{"formula": "zinc-blende Si0.5Ge0.5", "sg": "F-43m, cubic", "case": "interstitial fluorine (F(i)), ordered alloy, lowest-energy configuration for each charge state", "xc": "DD-r²SCAN", "remark": "the same atoms are lower as another defect; not checked against measurements", "(1-/1+) thermodynamic transition level above the valence band edge [eV]": 0.32, "pressure coefficient of ε(+1/-1) − E_V [meV/GPa]": -30, "linear pressure coefficient of E_CBM − ε(+1/-1) [meV/GPa]": 14}
{"formula": "gallium mononitride", "case": "lead at the gallium position (PbGa), lowest-energy structure taken separately for each charge", "xc": "DD-r²SCAN", "remark": "not checked against measurements", "(0/1+) thermodynamic transition level above the valence band edge [eV]": 2.90, "pressure coefficient of ε(+1/0) − E_V [meV/GPa]": 19, "linear pressure coefficient of E_CBM − ε(+1/0) [meV/GPa]": 19}
{"formula": "β-trisilicon tetranitride", "sg": "P63/m, hexagonal", "case": "carbon at the nitrogen position (CN), N sublattice position coordinated by 3 Si atoms, mean separation 1.74 Å, total spin magnetization 1 μB (charge state 0), 0 μB (charge state -1), metastable state of the 0 defect", "xc": "DD-r²SCAN", "(1-/0) thermodynamic transition level above the valence band edge [eV]": 2.62, "(1-/0) thermodynamic transition level below the conduction band edge [eV]": 4.33}
{"formula": "IGZO", "sg": "R3m, rhombohedral", "case": "strontium at the gallium position (SrGa)", "xc": "DD-RSH-CAM", "remark": "a lower state may be missing; the carriers may be the host's own; a charge may not be stable; the host's gap may be too wide; this method missed its lab check", "(0/1+) thermodynamic transition level above the valence band edge [eV]": 0.57, "(0/1+) thermodynamic transition level below the conduction band edge [eV]": 3.90}
{"formula": "O interstitial embedded within the layer of free-standing monolayer BiOCl", "xc": "r²SCAN+rVV10", "remark": "the same atoms are lower as another defect; one charge is never the lowest in HSE06 (negative U); such values missed their lab check", "(1+/2+) thermodynamic transition level above the valence band edge [eV]": 0.06, "(1+/2+) thermodynamic transition level below the conduction band edge [eV]": 3.13, "vacuum-aligned ε(+2/+1) [eV]": -7.65, "(0/1+) thermodynamic transition level above the valence band edge [eV]": 0.31, "(0/1+) thermodynamic transition level below the conduction band edge [eV]": 2.88, "vacuum-aligned ε(+1/0) [eV]": -7.40}
{"formula": "wurtzite ZnO", "sg": "P63mc", "case": "interstitial Na", "xc": "HSE06 + a hydrogenic model with r²SCAN's band mass", "remark": "a lower state may be missing; the host's gap may be too narrow; this method missed its lab check", "(0/1+) thermodynamic transition level above the valence band edge [eV]": 2.51, "(0/1+) thermodynamic transition level below the conduction band edge [eV]": 0.03}
{"formula": "gallium(III) antimonide", "case": "tin at the antimony position (SnSb)", "xc": "r²SCAN+rVV10 with HSE06 band edges + a hydrogenic model with r²SCAN's band mass", "remark": "an unsure finite-size correction; spin-orbit coupling matters here, and is left out; this method missed its lab check", "(1-/0) thermodynamic transition level above the valence band edge [eV]": 0.02, "(1-/0) thermodynamic transition level below the conduction band edge [eV]": 0.86}
{"formula": "Ge_Mo defect in a free-standing 2H-MoTe2 monolayer", "xc": "r²SCAN+rVV10", "remark": "such values missed their lab check", "(2-/1-) thermodynamic transition level above the valence band edge [eV]": 1.37, "(2-/1-) thermodynamic transition level below the conduction band edge [eV]": -0.19, "vacuum-aligned ε(-1/-2) [eV]": -3.71}
{"formula": "h-BN", "sg": "P63/mmc", "case": "Cu on B's site", "xc": "r²SCAN+rVV10 with HSE06 band edges", "remark": "less sure for a partly filled d or f shell; the host's gap may be too narrow; this method missed its lab check", "(0/1+) thermodynamic transition level above the valence band edge [eV]": 0.55, "(0/1+) thermodynamic transition level below the conduction band edge [eV]": 4.96, "(1-/0) thermodynamic transition level above the valence band edge [eV]": 3.09, "(1-/0) thermodynamic transition level below the conduction band edge [eV]": 2.42, "(2-/1-) thermodynamic transition level above the valence band edge [eV]": 4.38, "(2-/1-) thermodynamic transition level below the conduction band edge [eV]": 1.13}
{"formula": "additional Ga atom in organosilicate glass (SiCOH) containing one CH3 group for every three Si", "case": "most stable site in each amorphous cell, cell-averaged", "xc": "r2SCAN meta-GGA", "remark": "not checked against measurements; the glass is a bond-switching model; inside a band", "(1+/2+) thermodynamic transition level above the valence band edge [eV]": -0.12}
{"formula": "sapphire (aluminum(III) oxide)", "case": "interstitial fluorine (F(i))", "xc": "G₀W₀@r²SCAN + r²SCAN relaxation energies", "remark": "a lower state may be missing; the host's gap may be too narrow; the carriers probably lie mostly on the host's atoms; not converged with the cell's size; not checked against measurements", "(1+/2+) thermodynamic transition level above the valence band edge [eV]": 0.93, "(1-/1+) thermodynamic transition level above the valence band edge [eV]": 3.05}
{"formula": "YAG (yttrium aluminium garnet)", "sg": "Ia-3d, cubic", "case": "magnesium at the yttrium position (MgY)", "xc": "HSE06 hybrid DFT", "remark": "a charge may not be stable; the host's gap may be too narrow; not checked against measurements", "(1-/0) thermodynamic transition level above the valence band edge [eV]": 0.98, "(1-/0) thermodynamic transition level below the conduction band edge [eV]": 5.31}
{"formula": "HfSiO4", "sg": "I41/amd", "case": "F on O's site, in its lowest form at each charge", "xc": "DD-r²SCAN", "remark": "a doubtful state; not checked against measurements", "(1-/1+) thermodynamic transition level above the valence band edge [eV]": 6.44, "pressure coefficient of ε(+1/-1) − E_V [meV/GPa]": 12, "linear pressure coefficient of E_CBM − ε(+1/-1) [meV/GPa]": 13}
{"formula": "molybdenite (moly disulfide)", "sg": "P63/mmc, hexagonal", "case": "interstitial aluminum (Al(i))", "xc": "r²SCAN+rVV10 with HSE06 band edges", "remark": "a lower state may be missing", "(1+/2+) thermodynamic transition level above the valence band edge [eV]": 0.47, "(1+/2+) thermodynamic transition level below the conduction band edge [eV]": 1.01}
{"formula": "4H-carborundum", "case": "interstitial hydrogen (H(i)), net magnetization 0 μB (q = +1), 1 μB (q = 0)", "xc": "HISS", "remark": "one charge is never the lowest (negative U); this method missed its lab check", "(0/1+) thermodynamic transition level above the valence band edge [eV]": 2.73, "(0/1+) thermodynamic transition level below the conduction band edge [eV]": 0.95}
{"formula": "vacancy on the Sn site of free-standing puckered single-layer SnS", "xc": "dielectric-dependent range-separated hybrid r²SCAN", "remark": "one charge is never the lowest in HSE06 (negative U); such values missed their lab check", "(0/1+) thermodynamic transition level above the valence band edge [eV]": 0.53, "(0/1+) thermodynamic transition level below the conduction band edge [eV]": 2.56, "vacuum-aligned ε(+1/0) [eV]": -5.14, "(1-/0) thermodynamic transition level above the valence band edge [eV]": 1.69, "(1-/0) thermodynamic transition level below the conduction band edge [eV]": 1.40, "vacuum-aligned ε(0/-1) [eV]": -3.99}